{"formula": "SmAuCd", "sg": "P-62m, #189", "xc": "DFT-HSE06", "remark": "4f levels left out", "theoretical E_g [eV]": 0.0}
{"formula": "Sc2TeSe2", "sg": "Fddd, #70", "xc": "DFT-HSE06", "theoretical E_g [eV]": 0.8}